Calculated properties

compound  space group  system  lab value  theory  remark  result
TiMoAl4  Amm2  -  -  r2SCAN  -  density 4.563 g/cm3; mean nearest-neighbor separation 2.668 Å; cell length a 3.927 Å; unit-cell edge length b 3.861 Å; cell length c 12.08 Å; avg. NN distance at the Mo site (12 neighbors) 2.798 Å
ordered Zr₀.₅Hf₀.₅O₂  P-4m2  -  -  r2SCAN  -  computed smallest valence-to-conduction band gap at the same k-point 4.959 eV
MgSiNSb  P3m1  -  -  RPBE  without LO-TO splitting  highest phonon wavenumber at q = 0 (without LO–TO splitting) 834 cm-1
LaYAl₂O₆  I-42m  (001) plane strained biaxially by -1.5%, remaining dimensions unchanged  -  PBEsol  -  hole eff. mass (directional harmonic avg.) 1.027 m₀; energy difference ΔE with respect to the unstrained lattice 7.374 meV per atom; mean in-plane stress σ∥ (positive = tensile) -7.463 GPa
layered LiTiO2  R-3m  -1.6% uniaxial strain along [1-100]  -  PBEsol  -  volume 8.8 Å3/atom
Ti₂Ag  I4/mmm  constrained to the Zr₂Ag lattice  -  PBEsol  -  average electron speed at the Fermi level 3.108 10⁵ m/s; free-carrier plasma energy averaged over all directions 3.146 eV; ωp (basal plane) 2.972 eV; c-axis unscreened plasma energy 3.468 eV; mean ρ0 × λ over crystal directions 18.41 10⁻¹⁶ Ω m²; basal-plane ρλ 20.85 10⁻¹⁶ Ω m²
wurtzite AlP  P63mc  -  -  PBEsol  -  volume 20.5 Å3/atom
pyrite-type PdSb₂  -  -  density 8.625 g/cm³ (pyrite, 298 K), a = 6.459 Å (pyrite)  PBE  -  density 8.226 g/cm3; mean nearest-neighbor separation 2.717 Å; cell length a 6.562 Å; avg. NN distance at the Pd site (6 neighbors) 2.717 Å
HfSnO₄  Cmmm  uniaxial [010] strain of +2%  -  PBEsol  -  volume 12.5 Å3/atom
NaLaTi2O6  P4/mmm  +3.6% shear strain between [100] and [001]  -  PBE  -  energy difference ΔE with respect to the unstrained lattice 3.937 meV per atom; shear stress 2.940 GPa
Sr₂HfTiO₆  P4/mmm  biaxial ε∥ = +3%, (110) plane  -  PET-OMAD-S (machine-learned potential)  -  volume 13.3 Å3/atom
HfTaN₂  P-6m2  -  -  r²SCAN+rVV10  -  electronic density of states near the Fermi level (within about 0.2 eV) 0.459 states/eV per atom; average electron speed at the Fermi level 3.591 10⁵ m/s